## AsFe2 (P-62m)
r2SCAN results
net moment: 1.48 μB per atom

## B3Fe4(001) slab (C2/c), 11.2 Å thin film
PET-OMat-S (machine-learned potential) results
surface energy: 3.36 J/m²

## ordered GeS0.5Te0.5(010) slab (Cm), 6.0 Å thin film
HSE06 results
ionization potential: 4.97 eV

## AlLiS2 (R3m)
HSE06@PBE results
calculated widest gap near the Fermi level: 2.746 eV
calculated gap between filled and empty levels: 2.746 eV

## MnS2 (Fd-3m)
PBEsol results
density of states within about 0.4 eV of the Fermi level: 0.397 states/eV per atom
largest spin moment on one atom: 2.700 μB
measured: MnS2 (pyrite, Pa-3): ordered moment = 5 μB (for Mn)

## ordered Zr0.25Ti0.75Si2 (Amm2), neutral Ti-site vacancy (site 1 of 2), cell size N_atoms = 36
r2SCAN results
density of states within about 0.4 eV of the Fermi level: 0.248 states/eV per atom

## ordered Mg2Ge0.5Si0.5O4 (P3m1), neutral O-site vacancy (site 4 of 4), pure-element reservoirs, 28-atom supercell
MACE-MPA-0 (machine-learned potential) results
defect formation energy: 4.51 eV

## Co2NiSi6 (P-3m1), neutral Si-site vacancy (next to 1 Co and 3 Ni), cell size N_atoms = 36
LDA results
mean outward shift of the defect site's first shell of neighbours: -0.016 Å
largest shift of a host atom: 0.052 Å

## tetragonal ZrOS (P4/nmm), (100) surface, 5.4 Å film
r2SCAN results
surface energy: 1.10 J/m²

## vacancy-ordered double perovskite I6PtRb2
r2SCAN results
energy of formation: -1.08 eV per atom

## ordered PbS0.5Se0.5 (R-3m), neutral Se-on-S antisite, pure-element reservoirs, 28-atom supercell
PET-OMat-S (machine-learned potential) results
defect formation energy: -0.01 eV

## NbO (Pm-3m), neutral Nb-site vacancy, oxygen-rich, 24 atoms/cell
PBE results
remark: doubtful: it includes the strain energy of another functional's geometry
defect formation energy: -2.52 eV

## Al2Ti (Cmcm)
r2SCAN results
calculated band gap: 0.00 eV

## HfNbTe6Zr, freestanding sheet
r2SCAN results
remark: doubtful
density of states within about 0.4 eV of the Fermi level: 0.425 states/eV per atom

## CoSiV (I-4m2), Ta replacing vanadium, ε_biaxial = -1%, strain plane (001) in the ordered-cell basis, doping level 1/8
rSCAN results
remark: doubtful: it includes the strain energy of another functional's geometry
substitution energy: 0.09 eV

## GaP(110) slab, 15.4 Å thin film
HSE06@PBE results
calculated band gap: 1.74 eV
measured: bulk GaP (sphalerite, F-43m): band gap = 2.24 eV (298 K)

## Co2Fe3Ni(110) slab (P4/mmm), 8.0 Å thin film
vdW-DF results
remark: doubtful: it includes the strain energy of another functional's geometry
surface energy: 1.96 J/m²

## ordered InSe0.5S0.5 (P-6m2), neutral native Se interstitial, +0.8% biaxial (0001) strain, 32-atom supercell, elemental reference states
MACE-MPA-0+D3(BJ) (machine-learned potential) results
defect formation energy: 1.31 eV

## Mg2O4Sn(100) slab (Pbam), 7.8 Å thin film
HSE06@PBE results
calculated smallest direct gap: 3.527 eV

## ordered Cd0.2Zn0.8S0.6Te0.4 (R3m)
PET-MAD-S 1.6 (machine-learned potential) results
bulk modulus: 58 GPa

## ordered Sn0.25Ge0.75O2 (Immm), neutral Ge-site vacancy (site 2 of 2), cell size N_atoms = 36
PBEsol results
net spin moment of the cell: 3.926 μB
largest spin moment on one atom: 0.348 μB

## ordered In0.4Ga0.6As (I-4m2)
PBEsol results
calculated band gap: 0.00 eV
measured: In0.4Ga0.6As (alloy, F-43m): band gap = 0.9 eV (polycrystal, direct, n-type, extrapolated to 0 K, optical absorption)

## CoO2Pt(11-20) slab (R-3m), 7.1 Å thin film
PBE results
work function: 4.63 eV

## CSi2(001) slab (Fd-3m), 4.0 Å thin film
PBE results
work function: 4.14 eV